DFT results

When Ti3SiC2 on Ge(001) is calculated with r2SCAN with HSE06 band edges (remark: this method failed its lab check), the electron barrier is 0.46 eV and the hole barrier is 0.19 eV. We ran r2SCAN+rVV10 on R-3c LaCuO3(01-12) on P-3m1 CaMg2Sb2(0001) and found that its shortest distance across is 1.93 Å and its interface dipole is 3.36 eV. When P4/mmm FePt(100) on Pnnm In4Te3(010) is calculated with r2SCAN+rVV10, the shortest distance across is 2.65 Å and the interface dipole is 0.88 eV. When a crystalline MoAlN2/a-HfSiO4 stack, interfacial oxygen 7 nm⁻² is calculated with r2SCAN meta-GGA (remark: a learned potential made the glass; this method failed its lab check), the effective work function is 5.179 eV.